Calculated properties

When the point defect Tm_Mo in molybdenum sulfoselenide (MoSeS) in #164 is calculated with HSE06 (remark: further charges may be stable; 4f levels left out), the trap level Et − Ev (0/−) is 0.21 eV and the trap depth Ec − Et (0/−) is 1.09 eV.